| formula | space group | system | functional | remark | defect formation enthalpy ΔH$_{f}$ [eV] |
|---|---|---|---|---|---|
| Nb4NiInC2 | P-6m2 | neutral O interstitial, 32-atom cell, from the pure elements | DFT (r2SCAN) | - | -1.38 |
| Zn$_{2}$HgSSe$_{2}$ | P3m1, trigonal | S$_{\mathrm{Se}}$[0] defect (next to 1 Hg and 3 Zn), 24-atom simulation cell, with respect to the elemental phases | vdW-DF3-opt2 | doubtful: it includes the strain energy of another functional's geometry | -0.19 |
| Sc4CNSe2 | P2/m | neutral Sc vacancy (next to 2 C and 1 N), 32-atom cell, from the pure elements | DFT (r2SCAN) | - | 4.10 |
| molybdenum trioxide | Pnna, orthorhombic | F$_{\mathrm{i}}$[0] defect, O-rich limit, 32-atom supercell | MS0 | doubtful: it includes the strain energy of another functional's geometry | 1.07 |
| Zn$_{6}$PdCo | P4/mmm, tetragonal | V$_{\mathrm{Pd}}$[0] defect, 32-atom simulation cell, with respect to the elemental phases | r²SCAN+rVV10 | - | 1.73 |
| portlandite (CaH$_{2}$O$_{2}$) | - | V$_{\mathrm{O}}$[0] defect, 45-atom simulation cell, with respect to the elemental phases | DFT (r2SCAN) | - | 4.24 |
| Au$_{2}$Pd$_{3}$Sr | P6/mmm, hexagonal | Pd$_{\mathrm{i}}$[0] defect, 36-atom simulation cell, with respect to the elemental phases | DFT-PBEsol | - | 0.46 |
| Pt$_{3}$Rb$_{2}$S$_{4}$ | Fmmm, orthorhombic | S$_{\mathrm{i}}$[0] defect, 36-atom simulation cell, with respect to the elemental phases | DFT (LDA) | doubtful: it includes the strain energy of another functional's geometry | -0.31 |
| Al$_{2}$InScN$_{4}$ | P3m1, trigonal | V$_{\mathrm{Al}}$[0] defect (site 3 of 4), 48-atom simulation cell, with respect to the elemental phases | hybrid DFT (HSE06) | doubtful: it includes the strain energy of another functional's geometry | 9.22 |
| Ga$_{2}$RuCa | R$\bar{3}$m, rhombohedral | V$_{\mathrm{Ca}}$[0] defect, 32-atom simulation cell, with respect to the elemental phases | PET-MAD-S 1.6 (machine-learned potential) | - | 3.01 |
| Pd$_{6}$Y$_{2}$B | P4/mmm, tetragonal | V$_{\mathrm{Pd}}$[0] defect (13-fold site), 36-atom simulation cell, with respect to the elemental phases | hybrid DFT (HSE06) | doubtful: it includes the strain energy of another functional's geometry | 2.28 |
| MnFeAl12 | Amm2 | neutral Al vacancy (next to 9 Al, 1 Fe and 1 Mn), 28-atom cell, from the pure elements | hybrid DFT (HSE06) | doubtful: it includes the strain energy of another functional's geometry | 1.55 |
| Au$_{4}$SrBa$_{3}$ | Im$\bar{3}$m, cubic | Sr$_{\mathrm{i}}$[0] defect, 32-atom simulation cell, with respect to the elemental phases | PET-OMAD-S (machine-learned potential) | - | 2.33 |
| Si$_{3}$CGe$_{2}$ | Imm2, orthorhombic | C$_{\mathrm{i}}$[0] defect, 30-atom simulation cell, with respect to the elemental phases | DFT (r2SCAN) | - | 1.70 |
| Ga$_{4}$NP$_{3}$ | P3m1, trigonal | P$_{\mathrm{Ga}}$[0] defect (site 2 of 4), 32-atom simulation cell, with respect to the elemental phases | DFT (r2SCAN) | - | 1.76 |
| Ag$_{3}$Pt$_{5}$ | Cmmm, orthorhombic | V$_{\mathrm{Ag}}$[0] defect (next to 4 Ag and 8 Pt), Pt-rich limit, 32-atom supercell | r²SCAN+SOC | doubtful: it includes the strain energy of another functional's geometry | 1.01 |
| Sn$_{3}$AgPd$_{5}$ | P6$_{3}$/mcm, hexagonal | V$_{\mathrm{Sn}}$[0] defect, 36-atom simulation cell, with respect to the elemental phases | PET-OMAD-S (machine-learned potential) | - | 1.50 |
| NiBiAsO5 | P-1 | neutral Bi vacancy, 32-atom cell, from the pure elements | hybrid DFT (HSE06) | doubtful | 7.14 |
| Mo$_{2}$Ta$_{2}$S$_{7}$Te | P3m1, trigonal | V$_{\mathrm{Mo}}$[0] defect (site 1 of 2), 36-atom simulation cell, with respect to the elemental phases | SCAN+rVV10 | doubtful: it includes the strain energy of another functional's geometry | 6.16 |
| Ca5Ag | C2/m | neutral Ag interstitial, 36-atom cell, Ag-rich | hybrid DFT (HSE06) | doubtful: it includes the strain energy of another functional's geometry | -0.19 |
| CaBa$_{3}$ | Fm$\bar{3}$m, cubic | Ca$_{\mathrm{i}}$[0] defect, Ba-rich limit, 32-atom supercell | hybrid DFT (HSE06) | doubtful: it includes the strain energy of another functional's geometry | 1.58 |
| Cr$_{2}$W$_{2}$CN$_{3}$ | P$\bar{6}$m2, hexagonal | V$_{\mathrm{C}}$[0] defect, 32-atom simulation cell, with respect to the elemental phases | LAK | doubtful: it includes the strain energy of another functional's geometry | 0.19 |
| AgAuPdSc | I$\bar{4}$m2, tetragonal | V$_{\mathrm{Ag}}$[0] defect, 32-atom simulation cell, with respect to the elemental phases | r²SCAN+SOC | doubtful: it includes the strain energy of another functional's geometry | 0.91 |
| NbTiBa$_{2}$O$_{6}$ | Fm$\bar{3}$m, cubic | Ti$_{\mathrm{i}}$[0] defect, 40-atom simulation cell, with respect to the elemental phases | PET-MAD-S 1.6 (machine-learned potential) | - | 4.95 |
| Ga$_{6}$PAs$_{5}$ | R3, rhombohedral | V$_{\mathrm{Ga}}$[0] defect (site 3 of 4), 24-atom simulation cell, with respect to the elemental phases | PBEsol+D3 | doubtful: it includes the strain energy of another functional's geometry | 3.44 |
| Al$_{3}$Ti$_{4}$ | Cmmm, orthorhombic | V$_{\mathrm{Al}}$[0] defect, Al-rich limit, 28-atom supercell | PET-OMAD-S (machine-learned potential) | - | 2.38 |
| Hg$_{2}$Cd$_{3}$Te$_{5}$ | Cm, monoclinic | Te$_{\mathrm{Hg}}$[0] defect (site 2 of 2), 30-atom simulation cell, with respect to the elemental phases | DFT-PBEsol | - | 1.58 |
| Mg2Cd2SeTe3 | Pmm2 | neutral Te vacancy (site 2 of 2), 32-atom cell, from the pure elements | DFT (r2SCAN) | - | 3.03 |
| Pt$_{6}$CaB$_{2}$ | P$\bar{3}$1m, trigonal | V$_{\mathrm{B}}$[0] defect, 27-atom simulation cell, with respect to the elemental phases | DFT-PBEsol | - | 2.00 |
| BiPt$_{2}$Sb | P$\bar{6}$m2, hexagonal | V$_{\mathrm{Pt}}$[0] defect, 32-atom simulation cell, with respect to the elemental phases | r²SCAN+SOC | doubtful: it includes the strain energy of another functional's geometry | 0.32 |
| In$_{9}$Mg$_{2}$Sr | P4/mmm, tetragonal | C$_{\mathrm{i}}$[0] defect, 24-atom simulation cell, with respect to the elemental phases | vdW-DF3-opt1 | doubtful: it includes the strain energy of another functional's geometry | 2.26 |
| InTlK$_{2}$O$_{4}$ | P2/m, monoclinic | In$_{\mathrm{Tl}}$[0] defect, 32-atom simulation cell, with respect to the elemental phases | r²SCAN+D3(BJ)-ATM | - | -2.56 |